Computed values

Si(111) terminated with one H per outermost Si atom, etch step (*Si)3SiH + MeOH(g) → (*Si)3Si(OCH3) + H2(g) (MeOH replacing H), A = 1.15 nm² per surface cell by ωB97M-V//r²SCAN+rVV10 with a CCSD(T) cluster correction (remark: not checked against measurements) -> adsorption energy before reaction (negative if bound) -0.21 eV, reaction energy (from the separated reactants to the separated products) -0.68 eV, reaction energy (from the separated reactants to the adsorbed products, before desorption) -0.75 eV, desorption energy of the gaseous product 0.06 eV
silanol-terminated SiO2(101) in the α-cristobalite structure, αOH = 4.9 OH/nm² (single silanols only), reaction O-GaMe2* + H2O → O-GaMe(OH)* + CH4 (co-reactant's ligand exchange; following O-H* + GaMe3 → O-GaMe2* + CH4; the grafted Ga is bonded to one O and one OH of the surface), lateral cell area of 1.63 nm² by RPBE//r²SCAN+rVV10 (remark: not checked against measurements) -> adsorption energy before reaction (negative if bound) -0.63 eV, reaction energy (from the separated reactants to the separated products) -0.65 eV, reaction energy (from the separated reactants to the separated products, at the best site found) -1.12 eV, reaction energy (from the separated reactants to the adsorbed products, before desorption) -0.62 eV, desorption energy of the gaseous product -0.03 eV